(110)-oriented tetragonal Sc$_{2}$ZrPd$_{3}$ surface (P4/mmm), 4.6 Å slab by DFT-PBEsol → work function 3.56 eV
(11$\bar{2}$0)-oriented rhombohedral SrNiAl$_{2}$ surface (R3m), 4.2 Å slab by r2SCAN+rVV10 (remark: doubtful) → density of states within about 0.2 eV of the Fermi energy 0.837 states/eV per atom
monoclinic Ag$_{2}$CdSnTe$_{3}$Se (Cm) by TASK → orientationally averaged effective hole mass (harmonic average) 0.210 m0, median energy of optical transitions 4.349 eV
CuAsSe$_{2}$, film, in (100) orientation,, roughly 8 angstroms thick, using the ordered phase's crystallographic axes, outermost arsenic atoms replaced by antimony by MS0 → ionization energy 4.70 eV
TiNi2ZnAl4 (I4/mmm), Zr substituting for Ti, 1 in 4 by HSEsol → density of states within about 0.4 eV of the Fermi energy 0.317 states/eV per atom
(001)-oriented orthorhombic V$_{3}$Ru surface (Cmcm), 10.4 Å slab by DFT-PBEsol → specific surface energy 3.13 J m-2
BaSrLa2Co4O10 (I4/mmm) by HSE03 (remark: doubtful: it includes the strain energy of another functional's geometry) → E$_{mix}$ (ref. BaLaCo$_{2}$O$_{5}$ and SrLaCo$_{2}$O$_{5}$, both P4/mmm) -13.28 meV/atom
CoIrSb2P2 (Pc) by PET-OMat-S+D3(BJ) (machine-learned potential) → shear modulus (VRH average) 88.70 GPa, VRH Young's modulus 221.7 GPa, Γ-point frequency of the computational cell's topmost phonon branch 462.8 1/cm, E$_{mix}$ (ref. IrSbP and CoSbP, both P21/c) 26.04 meV/atom, Poisson's ratio (Hill) 0.250, speed of sound (longitudinal, polycrystalline) 5.453 km/s
Ta6WMo5 (Immm), (001) surface, 20.3 Å film by DFT-PBEsol → specific surface energy 2.97 J m-2
tetragonal YRe$_{4}$Si$_{2}$ (P4$_{2}$/mnm), Ge dopant on a Si site, substitution level 1/8 by rev-vdW-DF2 → density of states within about 0.4 eV of the Fermi energy 0.479 states/eV per atom
(100)-oriented tetragonal WZnAl$_{2}$ surface (I$\bar{4}$m2), 9.2 Å slab by hybrid DFT (HSE06) → work function 4.19 eV
(100)-oriented orthorhombic Ba$_{2}$MgAsSb surface (Cmc2$_{1}$), 4.7 Å slab by DFT (r2SCAN) → specific surface energy 0.54 J m-2